DFT results

1. α-cristobalite SiO$_2$(101) slab terminated with chlorine at 4.9 atoms/nm², reaction RuO4 → RuO4 (which only trades O with the surface, and is left with no bond to it), A = 1.63 nm² per cell: r2SCAN+rVV10 (remark: this method missed its lab check on barriers) activation barrier relative to the adsorbed state 2.73 eV, E$_{TS}$ − E(separated reactants) 2.33 eV
2. amorphous Si$_3$N$_4$ with surface densities of 4.3 NH$_2$ and 4.3 NH per nm², reaction N-H* + Y(MeCp)3 → N-Y(MeCp)2* + MeCpH (Y(MeCp)3 = tris(methylcyclopentadienyl)yttrium), A = 1.16 nm² per cell: HSE06-D3(BJ)//r2SCAN+rVV10 (remark: r2SCAN+rVV10 missed its lab check on barriers; its edge-sharing tetrahedra may be unusually reactive; one patch of a glass that a learned potential made; the reference surface relaxed to a lower form; the slab has a lower form) activation barrier relative to the adsorbed state 1.26 eV, E$_{TS}$ − E(separated reactants) -0.33 eV
3. amorphous WO3 with 4.1 OH per nm² (a model of tungsten's native oxide), reaction O-H* + Mo(MeCp)(CO)2(NO) → O-Mo(CO)2(NO)* + MeCpH (Mo(MeCp)(CO)2(NO) = dicarbonyl(methylcyclopentadienyl)(nitrosyl)molybdenum), 1.46 nm² cell: r2SCAN+rVV10 (remark: this method missed its lab check on barriers; a lower path may exist; one patch of a glass that a learned potential made) activation barrier relative to the adsorbed state 0.92 eV, E$_{TS}$ − E(separated reactants) 0.05 eV
4. amorphous HfO2 with 6.7 OH per nm², reaction O-H* + SiH3(nBu) → O-SiH2(nBu)* + H2 (SiH3(nBu) = butylsilane), 1.19 nm² cell: r2SCAN+rVV10 (remark: this method missed its lab check on barriers; a lower path may exist; one patch of a glass that a learned potential made) activation barrier relative to the adsorbed state 1.13 eV, E$_{TS}$ − E(separated reactants) 0.28 eV
5. bare NiSi(010), in the setting Pnma, whose b is the shortest axis, reaction Ru(dmbd)(CO)3 → Ru(dmbd)(CO)2* + CO* (Ru(dmbd)(CO)3 = tricarbonyl(2,3-dimethylbutadiene)ruthenium), 1.13 nm² cell: RPBE//r2SCAN+rVV10 (remark: r2SCAN+rVV10 missed its lab check on barriers; a lower, reacted state exists; includes a rearrangement of the surface; the slab has a lower form) activation barrier relative to the adsorbed state -0.22 eV
6. OH-terminated wurtzite ZnO(0001) with a bridging hydroxyl density of 5.6 nm⁻², reaction Ru(EtCp)2 → Ru(EtCp)* + EtCp* (Ru(EtCp)2 = bis(ethylcyclopentadienyl)ruthenium), A = 1.08 nm² per cell: rev-vdW-DF2//r2SCAN+rVV10 (remark: r2SCAN+rVV10 missed its lab check on barriers; crowded by its periodic images; the polar slab has an unscreened field; the saddle covers only part of the step) activation barrier relative to the adsorbed state 1.63 eV, E$_{TS}$ − E(separated reactants) 0.78 eV
7. clean (110) surface of tungsten, reaction C9H13O3Si* + H2O → SiPh(OMe)3 + OH* at a full inhibitor layer of trimethoxy(phenyl)silane (bound by SiPh(OMe)3 → SiC9H13O3* + ½ H2; 1.3 per nm²), A = 1.48 nm² per cell: RPBE//r2SCAN+rVV10 (remark: r2SCAN+rVV10 missed its lab check on layers' densities and losses; a higher saddle may lie on the way; crowded by its periodic images; includes a rearrangement of the surface; some of the layer's molecules broke further as it was packed) activation barrier relative to the adsorbed state 1.01 eV
8. Co native oxide surface model: wurtzite CoO(0001), 5.7 OH/nm², all bridging, reaction O-H* + RuCpEt(CO)2 → O-Ru(C5H5)(CO)2* + C2H6 (RuCpEt(CO)2 = dicarbonyl(cyclopentadienyl)(ethyl)ruthenium), A = 1.40 nm² per cell: optB88-vdW//r2SCAN+rVV10 (remark: r2SCAN+rVV10 missed its lab check on barriers; this method nearly closes the oxide's gap) activation barrier relative to the adsorbed state 1.58 eV, E$_{TS}$ − E(separated reactants) 0.78 eV
9. H/Si(100)-(2×1) at one H per dimer atom, reaction Ru(acac)2(CO)2 → Ru(acac)(CO)2* + acac* (opening one of the surface's Si-Si bonds; Ru(acac)2(CO)2 = bis(acetylacetonato)dicarbonylruthenium), A = 2.36 nm² per cell: rev-vdW-DF2//r2SCAN+rVV10 (remark: r2SCAN+rVV10 missed its lab check on barriers; a higher saddle may lie on the way; a lower path may exist; the saddle may be that of another motion) activation barrier relative to the adsorbed state 1.60 eV, E$_{TS}$ − E(separated reactants) 1.06 eV, maximum barrier from a local minimum on the reaction path 1.55 eV
10. amorphous TiO2 with 4.1 OH per nm², carrying the product of O-H* + Mo(MeCp)(CO)2(NO) → O-Mo(CO)2(NO)* + MeCpH, reaction Mo(CO)2(NO)* + H2 → MoH(CO)2(NO)* + H* (with that H on an atom that held the fragment), A = 1.46 nm² per cell: r2SCAN+rVV10 (remark: not checked against measurements; one patch of a glass that a learned potential made) activation barrier relative to the adsorbed state 0.91 eV, E$_{TS}$ − E(separated reactants) 0.56 eV, reaction energy with the products still adsorbed, referenced to the separated reactants -0.35 eV
11. clean (0001) surface of cobalt, reaction Ru(acac)3 → Ru(acac)2* + acac* (Ru(acac)3 = tris(acetylacetonato)ruthenium), A = 1.47 nm² per cell: rev-vdW-DF2//r2SCAN+rVV10 (remark: r2SCAN+rVV10 missed its lab check on barriers; crowded by its periodic images; from a constrained structure, not a true saddle; the adsorbed molecule has a nearly broken bond) activation barrier relative to the adsorbed state 0.42 eV
12. clean (110) surface of molybdenum, reaction MoCl5 → MoCl5* (between the inhibitors) at a full inhibitor layer of hexanethiol (bound by HexSH → C6H13S* + ½ H2; 5.9 per nm²), less one molecule per cell,, A = 1.54 nm² per cell: r2SCAN+rVV10 (remark: not checked against measurements; the adsorbed precursor is ionized, so this holds only at about one per cell; the inhibitors move aside, over an unknown barrier; the reference layer relaxed to a lower form; the top may be a constrained point on the way into the layer) activation barrier relative to the adsorbed state 0.59 eV
13. a-Al$_2$O$_3$, 7.2 OH·nm⁻², with O-Ru(C$_5$H$_5$)* from ruthenocene (O-H* + RuCp2 → O-Ru(C$_5$H$_5$)* + CpH), reaction Ru(C5H5)* + H2 → RuH* + CpH, A = 1.11 nm² per cell: rev-vdW-DF2//r2SCAN+rVV10 (remark: not checked against measurements; a bond of the adsorbed molecule is much longer than in the gas; a lower path may exist; one patch of a glass that a learned potential made; the slab has a lower form) activation barrier relative to the adsorbed state 1.24 eV
14. Cu2O(100) with 5.6 bridging OH per nm² (a model of copper's native oxide), carrying the product of O-H* + RuCpEt(CO)2 → O-RuEt(CO)2* + CpH, reaction RuEt(CO)2* + H2 → RuH(CO)2* + C2H6, 1.43 nm² cell: r2SCAN+rVV10 (remark: not checked against measurements; a higher saddle may lie on the way; the path was followed in a higher electronic state; the precursor's own reaction is doubtful) activation barrier relative to the adsorbed state 1.09 eV, E$_{TS}$ − E(separated reactants) 1.01 eV
15. clean TiN(100), reaction C2F3O2* → CF3* + CO2 at a full inhibitor layer of CF3COOH (bound by CF3COOH → C2O2F3* + ½ H2; 5.6 per nm²), A = 1.78 nm² per cell: r2SCAN+rVV10 (remark: this method missed its lab check on layers' densities and losses; a higher saddle may lie on the way) activation energy E$_a$ 3.03 eV
16. hydroxylated ZrO$_2$(-111) in the monoclinic phase, with 4.5 bridging OH/nm², reaction O-H* + Ru(cymene)(chd) → O-Ru(chd)(cymene·H)* (Ru(cymene)(chd) = (1,3-cyclohexadiene)(p-cymene)ruthenium), A = 1.33 nm² per cell: optB88-vdW//r2SCAN+rVV10 (remark: r2SCAN+rVV10 missed its lab check on barriers; a lower path may exist) activation barrier relative to the adsorbed state 1.55 eV, E$_{TS}$ − E(separated reactants) 0.25 eV
17. bare cubic TaN(100), distorted, reaction Ru(dmbd)(CO)3 → C9H9O3Ru* + H* (by C-H scission, with the H going to the surface's N; Ru(dmbd)(CO)3 = tricarbonyl(2,3-dimethylbutadiene)ruthenium), 1.54 nm² cell: rev-vdW-DF2//r2SCAN+rVV10 (remark: r2SCAN+rVV10 missed its lab check on barriers; a structure isn't fully relaxed; includes a rearrangement of the surface; its electronic state is in doubt; the adsorbed molecule has a nearly broken bond; the ideal slab's distortion is peculiar to this cell) activation barrier relative to the adsorbed state 1.53 eV
18. H-passivated 4H-SiC(0001) with one H atom per top-layer Si, reaction Ru(tmm)(CO)3 → Ru(tmm)(CO)2* + CO (Ru(tmm)(CO)3 = tricarbonyl(trimethylenemethane)ruthenium), A = 0.98 nm² per cell: ωB97M-V//r2SCAN+rVV10 (remark: r2SCAN+rVV10 missed its lab check on barriers; on the hexagonally stacked one of this polytype's two terraces) activation barrier relative to the adsorbed state 2.08 eV, E$_{TS}$ − E(separated reactants) 1.66 eV
19. Cl-terminated Si$_{0.5}$Ge$_{0.5}$(100)-(2×1) (one Cl per dimer atom), reaction Si3H8 → SiH(SiH3)2* + H*, A = 1.22 nm² per cell: rev-vdW-DF2//r2SCAN+rVV10 (remark: r2SCAN+rVV10 missed its lab check on barriers; one random arrangement of the alloy) activation barrier relative to the adsorbed state 1.58 eV, E$_{TS}$ − E(separated reactants) 1.27 eV
20. GaN(0001) with θ(OH) = 0.75 and θ(H$_2$O) = 0.25 per top-layer Ga atom, reaction O-H* + Ru(EtCp)2 → O-Ru(EtCp)* + EtCpH (Ru(EtCp)2 = bis(ethylcyclopentadienyl)ruthenium), A = 1.05 nm² per cell: rev-vdW-DF2//r2SCAN+rVV10 (remark: r2SCAN+rVV10 missed its lab check on barriers; a lower path may exist; the polar slab has an unscreened field; the slab has a lower form) activation barrier relative to the adsorbed state 2.41 eV, E$_{TS}$ − E(separated reactants) 1.74 eV
21. bare Ta(110), reaction MoF6 → MoF4* + F* + F* (in which further bonds part too), 1.23 nm² cell: rev-vdW-DF2//r2SCAN+rVV10 (remark: r2SCAN+rVV10 missed its lab check on barriers; a higher saddle may lie on the way; a lower path may exist; from a constrained structure, not a true saddle; its electronic state is in doubt; other bonds change too; the adsorbed molecule has a nearly broken bond; the path was followed in a higher electronic state) activation barrier relative to the adsorbed state 0.01 eV
22. bare Pt(111), reaction Ru(cymene)(chd) → Ru(chd)* + cymene* (Ru(cymene)(chd) = (1,3-cyclohexadiene)(p-cymene)ruthenium), 1.07 nm² cell: rev-vdW-DF2//r2SCAN+rVV10 (remark: r2SCAN+rVV10 missed its lab check on barriers; crowded by its periodic images; from a constrained structure, not a true saddle; its electronic state is in doubt; the adsorbed molecule has a nearly broken bond) activation barrier relative to the adsorbed state 0.63 eV
23. clean (0001) surface of ruthenium, reaction Ru(PhEt)(Et-chd) → Ru(PhEt)* + Et-chd* (Ru(PhEt)(Et-chd) = (1-ethyl-1,4-cyclohexadiene)(ethylbenzene)ruthenium) at a full inhibitor layer of (dimethylamino)trimethylsilane (bound by SiMe3(NMe2) → SiC5H14N* + ½ H2; 1.9 per nm²), A = 1.57 nm² per cell: rev-vdW-DF2//r2SCAN+rVV10 (remark: not checked against measurements; from a constrained structure, not a true saddle; the inhibitors move aside, over an unknown barrier) activation barrier relative to the adsorbed state 3.03 eV
24. bare Cu(111), reaction C8H20NSi* → CH2* + C7H18NSi* at a full inhibitor layer of butyl(dimethylamino)dimethylsilane (bound by SiMe2(nBu)(NMe2) → SiC8H20N* + ½ H2; 1.3 per nm²), 1.48 nm² cell: RPBE//r2SCAN+rVV10 (remark: r2SCAN+rVV10 missed its lab check on layers' densities and losses; an unconfirmed saddle; other bonds change too; the saddle may be that of another motion) activation energy E$_a$ 1.70 eV